{"compound": "TiN(111) with 1 ML O in the next-layer N positions and H on one third of the O", "system": "band of the rock of CH3 bonded to Si (mixed with the antisymmetric Si-C stretch of CH3 bonded to Si; the 2nd highest in wavenumber of 3 such; 2 modes per cell) at the reacting site after the step O-H* + SiMe3(NMe2) → O-SiMe3* + HNMe2, 0.9 nm² cell", "method": "PBEsol", "remark": "such values missed their lab check in r2SCAN+rVV10; an idealized termination; the product may have lower forms", "intensity-weighted average harmonic wavenumber [cm^-1]": 749}
{"compound": "H_i in a-In-Ge-O (In:Ge = 5:1)", "method": "HISS", "remark": "a learned potential made the glass; not checked against measurements", "sample-to-sample standard deviation of the transition level ε(+1/-1) between the lowest-energy sites of the respective charge states, with only the hydride counted at q = -1 [eV]": 0.19}
{"compound": "the Σ5 (310)[001] symmetric tilt grain boundary in fcc Cu", "system": "pulled along its normal at 0 K with the lateral lattice held, 40-site bicrystal 3.6 Å across at its narrowest with boundaries 12 Å apart, 520 eV cutoff, strain counted from the clean bicrystal's length, tension positive", "method": "RPBE", "normal component of stress at 15.75% extension [GPa]": 12.7}
{"compound": "RuCl4* → RuCl3* + Cl* on Ru(0001) precovered with 5.9 Cl/nm²", "system": "1.02 nm² cell", "method": "RPBE//rev-vdW-DF2", "remark": "the barrier may be too high, as the path starts above the reactants' lowest state; only an estimate, as no saddle converged", "ΔE_TS relative to the clean surface (gas-phase reference for both) [eV]": 3.95}
{"compound": "corundum (alumina)", "system": "point defect Hg_{Al}, charge +2, spin 1/2, about C1 symmetry, nucleus: Al with 6 O at 1.84 to 1.99 Å, 1.87 Å from the atom with the most spin", "method": "DD-PBE0 on HSE06 geometries", "remark": "the isotropic part lacks core polarization", "²⁷Al isotropic hyperfine coupling constant [MHz]": -10.8, "²⁷Al dipolar hyperfine coupling b (A_∥ = a_iso + 2b) [MHz]": 1.03}
{"compound": "gallium zinc oxide (amorphous, 2 Ga per 1 Zn)", "system": "O atom (bonded to 2 Ga and 1 Zn; 3.63 Å from the defect) at an O vacancy holding one H (charge -1; as H on metal; the missing O was bonded to 2 Ga and 1 Zn; nearest metals Ga at 1.8 Å, Ga at 1.9 Å, Ga at 3.1 Å, Ga at 3.1 Å and Zn at 3.3 Å)", "method": "LAK on r2SCAN geometries", "remark": "such values missed their lab check; a learned potential made the glass; metals trap two of the electrons", "¹⁷O NMR quadrupolar coupling parameter C_Q [MHz]": 4.66}
{"compound": "bare RuAl(110)", "system": "ordered monolayer of the phosphonic acid C6H6F9O3P (R-PO(OH)2 → RPO3H* + ½ H2, R = 1H,1H,2H,2H-perfluorohexyl), 3.19 molecules per nm², 2 per cell", "method": "r2SCAN+rVV10 on rev-vdW-DF2 geometries", "remark": "not checked against measurements; r2SCAN+rVV10's magnetism here may be an artefact", "monolayer formation energy per molecule from the uncoated substrate and the vapor (negative values favorable) [eV]": -2.53, "work function of the bare surface [eV]": 4.82}
{"compound": "YAG (YAG)", "space_group": "#230", "system": "vanadium on the yttrium site", "method": "r2SCAN with HSE06 band edges", "remark": "such peaks were too low in GaN; this method missed its lab check on levels", "PL band maximum ħω_max for radiative capture of a CBM electron in charge state +1 [eV]": 3.09}
{"compound": "solid Cr(C9H10S)(CO)3 (C9H10S has SMILES CC1SCc2ccccc21)", "system": "molecular crystal, space group P21, 2 formula units per primitive cell", "method": "rev-vdW-DF2", "remark": "this method missed its lab check on differences between like compounds; this functional's sublimation energies depend on the pseudopotentials", "static sublimation energy without vibrational contributions [kJ/mol]": 119.6, "molar sublimation enthalpy Δ_subH_m(298 K) [kJ/mol]": 114.1, "cohesive energy of the crystal relative to unrelaxed molecules [kJ/mol]": 123.6, "single-molecule energy change on optimisation in vacuo from the solid-state geometry [kJ/mol]": -4.0}
{"compound": "gas-phase reaction Ru(dmpd)2 + C6H5OH → Ru(OC6H5)(dmpd) + Hdmpd", "system": "second reactant: a molecular model of a phenolic hydroxyl; surface modeled: an oxidised carbon mask, or a resist; Hdmpd: 2,4-dimethyl-1,3-pentadiene, dmpd: 2,4-dimethylpentadienyl", "method": "r2SCAN-D4//ωB97X-D3(BJ)", "remark": "not checked against measurements", "ΔH of reaction at 298 K [kJ/mol]": 114.6}
{"compound": "SiN:H (Si-rich, amorphous, H content 13 at.%, model Si52N56H16)", "system": "reaction Si-Si + HCl → Si-Cl + H-Si of one molecule with one Si-Si bond, at one 2.6 Å bond picked for a low product, with the attacked Si bonded to 2 N and 2 Si, and the leaving Si to 1 N and 3 Si at angles of 109°, 112° and 126° to the bond", "method": "r2SCAN+rVV10", "remark": "this method missed its lab check on reaction energies; the glass is a bond-switching model; the molecule splits at another bond first", "energy change on reaction, starting from the free gas and the gas-free glass (negative when favoured) [eV]": -0.99}
{"compound": "monoclinic HfO2(001) hydroxylated to 7.6 bridged OH groups/nm²", "system": "C atom (bonded to H, 2 C and Hf) of intact adsorbed HfCp(NMe2)3, coverage 0.95 per nm²", "method": "r2SCAN+rVV10", "remark": "partly dissociated, with a bond stretched by over 18%; at best metastable, as a reacted form is lower", "bonded C–H distance [Å]": 1.08, "min. C-C bond distance [Å]": 1.41, "d_max(C–C) [Å]": 1.44, "bonded C–Hf distance [Å]": 2.55, "height above the topmost non-hydrogen atom of the adsorbate-free surface [Å]": 1.7}